Simulation summary

At the LDA level, BaTiO$_3$ perovskite with combined Bi_Ba and K_Ba substitution (1 and 1 per 8 f.u.) (most favorable arrangement found, cell and ions relaxed, space group P4mm, referred to pseudo-cubic axes a ≤ b ≤ c) (remark: the same calculation in r2SCAN+rVV10 missed its lab check; functionals give different space groups; the cell is polar, so this may be a frozen ferroelectric's response) shows a soft-mode frequency along a of 53 cm-1, a soft-mode frequency along b of 53 cm-1, a soft-mode frequency along c of 180 cm-1, a soft-mode share of the ionic permittivity along a of 0.61, a soft-mode share of the ionic permittivity along b of 0.61 and a soft-mode share of the ionic permittivity along c of 0.24.

At the PBEsol on HSE06 geometries level, Pd on Ga's site in zinc-blende GaAs (F-43m) (charge -1, spin 1, about C3v symmetry, nucleus: Ga with 4 As at 2.45 to 2.47 Å, 3.95 Å from the atom with the most spin, mean of 6 alike) (remark: the ground state is unsure; sensitive to the k-mesh) shows a net spin on the atom (in its Voronoi cell) of 0.026 electrons.

At the PBEsol level, wurtzite ZnO with Co on 25% of the cation sites (stress-free, one quasi-random Zn36Co12O48 cell) (remark: not checked against measurements; an electronic state is unsure) shows a lattice constant a of 3.219 Å and a lattice constant c of 5.207 Å.

According to RPBE-D3//r2SCAN+rVV10, CF$_2$ adsorption on AlN(0001) with F coverage of three quarters relative to the top Al atoms (coverage 1.00 per nm², reacted: split into C (on Al and N) and 2 × F (on Al), 2 C-F bonds opened) (remark: not checked against measurements; the slab has an unscreened polarization field; other products may be lower) has a reactive adsorption energy from the gas (negative if exothermic) of -3.99 eV.

At the r2SCAN with HSE06 band edges level, Ca on Al's site in GaAl3P4 (P-43m) (an ordered alloy, in the growth that favours it most, with chemical potentials relative to the elements of -2.4 eV for Ca and -1.25 eV for Al) (remark: not converged with the cell's size; the defect may not keep this charge in a larger cell; not checked against measurements) shows a formation energy with Fermi level at valence band top (charge +1) of 3.10 eV.

At the HSE06 ΔSCF on r2SCAN geometries level, a Zn atom (neighbours O at 1.95, 2.03 and 2.09 Å; H at 1.53 Å; nearest metal Zn at 2.96 Å; 1.53 Å from the defect) at an O vacancy with one H 4.2 Å away (charge -1; as H on metal; the missing O was bonded to 2 In and 1 Zn; the metals nearest to the vacant site are In at 1.6 Å, In at 1.8 Å, Zn at 2.2 Å, Zn at 2.6 Å and In at 3.4 Å) in amorphous InGaZnO4 of low density (5.24 g/cm³) (remark: not checked against measurements; a learned potential made the glass; metals trap two of the electrons, and in HSE06 such forms are almost never as stable as charge +1; without the cell's charged background, about 0.2 eV higher per unit of positive charge) shows a core-level Zn 2p binding-energy shift (relative to its element's mean in the defect-free film) of 0.12 eV.

According to r2SCAN-D4/SMD//B3LYP-D4, the oxidation of the Ga–As bond in the GaAs cluster model Ga(OH)$_2$(H$_2$O)-AsH$_2$ by Cl$_2$ in aqueous solution (3 additional explicit water molecules, 1 M etchant, stepwise oxidation) (remark: this method missed its lab check; no saddle was found, so a constrained structure stands in for it; in ωB97M-V/SMD it lies below a neighboring minimum, so is no barrier from that side; includes the metal's uptake of water; the metal may hold too few waters) has a Gibbs energy of the first transition state relative to the separated reactants (As-Cl forms and Cl-Cl breaks, 25 °C) of 13.5 kJ/mol.

According to PBE0-D3(BJ)/SMD//B3LYP-D4, the aqueous cleavage of the Si-O bond of Si(OH)3-OSi(OSiH3)3 (a cluster model of SiO2) by HF2⁻ (3 further explicit waters, etchant at 1 mol/L, associative path) (remark: this method missed its lab check; the change with temperature is unreliable) has a log10 of the Eyring rate per bond in s⁻¹ (80 °C, 1 mol/L of etchant) of 2.6.